DFT results

Crystal, Symmetry, Case, Theory, Remark, Result
orthorhombic scandium disilicide, Cmcm, shear strain of +4.5% between the [010] and [100] directions, vdW-DF2, -, DOS within ~0.2 eV of E_F 0.403 states/eV per atom
trigonal Zr₆C, P3̄1m, -, MS-PBEl, -, DOS within ~0.2 eV of E_F 0.846 states/eV per atom
tetragonal Ir₃Pd₅, P4/mmm, -, r2SCAN, -, DOS within ~0.2 eV of E_F 1.524 states/eV per atom
HfWTi2Si4, Pmm2, at 9 GPa, PBEsol, -, DOS within ~0.2 eV of E_F 0.439 states/eV per atom
In3Ag2Co2Sb3, P3m1, at 4 GPa, vdW-DF2, -, DOS within ~0.2 eV of E_F 0.656 states/eV per atom
tetragonal BeCo₂Si, P4/mmm, -, LDA, -, DOS within ~0.2 eV of E_F 0.403 states/eV per atom; mean magnitude of the group velocity on the Fermi surface 2.719 10⁵ m/s
rhombohedral LaCuO₃, R3̄c, -3% [0001] uniaxial strain, r2SCAN, -, DOS within ~0.2 eV of E_F 0.255 states/eV per atom; strain energy 7.563 meV/atom; uniaxial normal stress (compression negative) -6.791 GPa
monoclinic Ta₃Zr₂Fe₂, C2/m, -2.4% (001) biaxial strain, SCAN+rVV10, -, DOS within ~0.2 eV of E_F 0.741 states/eV per atom
tetragonal NiZrGeAs, P4/nmm, shear strain of +1.5% between the [110] and [001] directions, PBEsol, -, DOS within ~0.2 eV of E_F 0.766 states/eV per atom; spin polarization ratio near the Fermi energy -15.54 %; maximum site-projected spin moment 0.115 μ_B; strain energy 1.084 meV/atom; tangential stress 1.488 GPa
rhombohedral In₂Al₃NSb₄, R3m, -, SOGGA, -, DOS within ~0.2 eV of E_F 0.209 states/eV per atom
tetragonal Hf₅Te₄, I4/m, +1% (001) biaxial strain, SCAN, -, DOS within ~0.2 eV of E_F 0.514 states/eV per atom
Zr6AlCrO2, Amm2, -, HSE06, -, DOS within ~0.2 eV of E_F 0.510 states/eV per atom
MgCo2, Fd-3m, -, LDA+SOC, -, DOS within ~0.2 eV of E_F 1.513 states/eV per atom; maximum site-projected spin moment 1.245 μ_B; maximum absolute local orbital moment 0.083 μ_B
tetragonal Sb₂AlP₂As, I4/mmm, -, BEEF-vdW, doubtful, DOS within ~0.2 eV of E_F 0.203 states/eV per atom
orthorhombic Ni₂Pd₄Ge₃, Amm2, +2% (001) biaxial strain, SG4, -, DOS within ~0.2 eV of E_F 0.322 states/eV per atom
tetragonal BaPtHgGa₂, I4̄m2, -, AM05, -, DOS within ~0.2 eV of E_F 0.609 states/eV per atom
tetragonal V₂MoGe₂, P4/mbm, -, HSEsol, -, DOS within ~0.2 eV of E_F 0.525 states/eV per atom
L12 TiPt₃, Pm3̄m, +0.5% [001] uniaxial strain, optB88-vdW, doubtful, DOS within ~0.2 eV of E_F 0.544 states/eV per atom
trigonal WTi₂S₆, P3̄1m, -, SCAN, -, DOS within ~0.2 eV of E_F 0.222 states/eV per atom; maximum site-projected spin moment 1.402 μ_B
LaAg2Zn, C2/c, -, BEEF-vdW, -, DOS within ~0.2 eV of E_F 0.520 states/eV per atom
SrCaIrRh3, R3m, -, vdW-DF3-opt2, -, DOS within ~0.2 eV of E_F 1.054 states/eV per atom
tetragonal Ta₂Rh₃, I4/mmm, -, PBEsol, -, DOS within ~0.2 eV of E_F 0.645 states/eV per atom
hexagonal Fe₄PtNi, P6/mmm, -2% (0001) biaxial strain, PBEsol, -, "DOS within ~0.2 eV of E_F 1.251 states/eV per atom; spin polarization ratio near the Fermi energy 31.63 %; maximum site-projected spin moment 1.623 μ_B; orbital magnetic moment μ_L of the most magnetic species 0.036 μ_B; strain energy 14.32 meV/atom; average in-plane normal stress (+ tensile, − compressive) -10.09 GPa"
monoclinic ZrTeSe₂, Pm, -, r²SCAN+D3(BJ), -, DOS within ~0.2 eV of E_F 0.117 states/eV per atom
tetragonal Mg₄ZrAg₅, P4/mmm, -1% (110) biaxial strain, vdW-DF3-opt1, -, DOS within ~0.2 eV of E_F 0.481 states/eV per atom
trigonal Fe₃CoPdIr, P3m1, -, LDA, -, DOS within ~0.2 eV of E_F 1.098 states/eV per atom; spin polarization ratio near the Fermi energy 4.76 %; maximum site-projected spin moment 2.473 μ_B; MAE (positive for easy axis) -0.656 meV/atom; magnetocrystalline anisotropy constant K (K > 0 for an easy axis) -8.798 MJ/m³; orbital magnetic moment μ_L of the most magnetic species 0.084 μ_B
tetragonal Cu₂NiSn, P4/mmm, -1.5% [110] uniaxial strain, r²SCAN+rVV10, -, DOS within ~0.2 eV of E_F 0.404 states/eV per atom; mean magnitude of the group velocity on the Fermi surface 7.627 10⁵ m/s; strain energy 1.721 meV/atom; uniaxial normal stress (compression negative) -2.980 GPa
cubic Laves phase ZrCo₂, -, -, PBEsol, -, DOS within ~0.2 eV of E_F 1.238 states/eV per atom
tetragonal RbNaLiNiO₂, I4̄m2, constrained to the KNaLiNiO₂ lattice, AM05, -, DOS within ~0.2 eV of E_F 0.750 states/eV per atom; spin polarization ratio near the Fermi energy -100 %; maximum site-projected spin moment 0.739 μ_B
cubic GdPd₃B, Pm3̄m, -, PBEsol, -, DOS within ~0.2 eV of E_F 0.723 states/eV per atom; spin polarization ratio near the Fermi energy -4.92 %; maximum site-projected spin moment 6.778 μ_B
orthorhombic RhPt₂AlGa, Cmmm, -, r2SCAN, -, DOS within ~0.2 eV of E_F 0.228 states/eV per atom
tetragonal MoIr₃Pt₄, I4/mmm, -, LAK, -, DOS within ~0.2 eV of E_F 1.119 states/eV per atom